Simulation summary

compound, case, functional, remark, result
originally bare monoclinic HfO2(-111) on which O has been replaced by 2 F at 10.7 per nm², "recoil ejection of HfF5 from the surface, outward normal recoil on the HfF5 moiety as a whole, bridging ligands shared with neighbours included, surface coordination 2 Hf-F/3 F-Hf, Hf 1.89 Å down from the highest atom, 1.31 nm² surface cell, 0 K, 8.789 eV, one trajectory", r²SCAN molecular dynamics, "may be off, as the trajectory didn't conserve energy well", ΔE_pot(t = 318 fs) 6.08 eV; ΔE_pot(t = 383.99 fs) 5.45 eV; ΔE_pot(t = 416.76 fs) 5.67 eV
Si(111) with one OH on each top-layer Si atom, "one impact of a neutral 25 eV Ar atom, along the normal, aimed 0.1 Å from the highest Si atom, closest distance of the line 0.70 Å to H 2.1 Å above the top and 0.18 Å to O 1.7 Å above the top, with the slab at 0 K, depths taken from the host's highest atom, positive beneath, negative above", r²SCAN molecular dynamics, "one trajectory, not a mean", ΔE_pot(t = 326.7 fs) 12.34 eV
clean Ru(0001) surface, "one impact of a neutral 25 eV F atom, normal incidence, impact parameters 0.77 Å to top-layer Ru and 1.30 Å to Ru at depth 2.0 Å, slab at 0 K, depth measured from the topmost host atom, positive inward", r²SCAN molecular dynamics, "one trajectory, not a mean", ΔE_pot(t = 28.3 fs) 0.20 eV; ΔE_pot(t = 33 fs) 0.72 eV; ΔE_pot(t = 37.6 fs) 1.96 eV; ΔE_pot(t = 46.8 fs) 2.75 eV; ΔE_pot(t = 51.6 fs) 3.18 eV; ΔE_pot(t = 92.7 fs) 6.93 eV